Simulation summary

When Rh5Si3 in Pbam, No. 55 is calculated with GGA-PBEsol, the E_f is -0.8 eV/atom.
When the (100) surface of Sn3Si6C in Imm2, No. 44 (d_slab = 7.8 Å) is calculated with HSE, the electron work function is 4.5 eV.
When the (001) surface of CaLa4N4 in I4/m, No. 87 (d_slab = 10.5 Å) is calculated with AM05 (remark: doubtful: it includes the strain energy of another functional's geometry), the surface energy σ is 0.6 J/m².
We ran HSE on a Hf-on-Zr substitution (14-fold site) in Zr3GeN in Cmcm, No. 63 (1 of 18 replaced) and found that its electronic DOS in a window of about ±0.4 eV centered on the Fermi energy is 0.349 states/eV per atom.
When the (110) surface of Fe5CoNi4 in P4/m, No. 83 (d_slab = 7.9 Å) is calculated with HISS (remark: doubtful: the cells may be in different spin or electronic states, so their differences needn't come from the stated change), the electronic DOS in a window of about ±0.2 eV centered on the Fermi energy is 0.151 states/eV per atom, the spin polarisation of the electronic states near the Fermi level is 48.25 % and the largest single-site spin moment (m_max) is 3.399 μ_B.
We ran r²SCAN on Pb substituting for Al in Nb2CuAl3 in R-3m (1 in 12) and found that its cell parameter a is 5.180 Å, its cell length c is 11.96 Å, its mean distance between the dopant and its 6 nearest neighbours is 2.664 Å and its volume change per atom is 2.664 %.
When a neutral vacancy on the Pd sublattice in Pd3In in P63/mmc, No. 194 (24-site supercell) is calculated with rev-vdW-DF2, the electronic DOS in a window of about ±0.4 eV centered on the Fermi energy is 0.752 states/eV per atom.
When Mo2AsP2 in Cm, No. 8 is calculated with GGA-PBEsol, the E_f is -0.5 eV/atom.
We ran GGA-PBEsol on Fr2Na3I5 in C2/m, No. 12 and found that its transverse elastic wave velocity in the polycrystal is 1.137 km/s and its θD^el is 108.0 K.
We ran GGA-PBEsol on the (100) surface of B3N2As in I-4m2, No. 119 (d_slab = 7.1 Å) and found that its surface energy σ is 0.7 J/m².
We ran HSE on Pb2HgO2Cl2 in C2/m, No. 12 and found that its calculated electronic band gap is 3.4 eV.
When the (001) surface of CoPd2 in Immm, No. 71 (d_slab = 8.1 Å) is calculated with BEEF-vdW, the electron work function is 4.8 eV.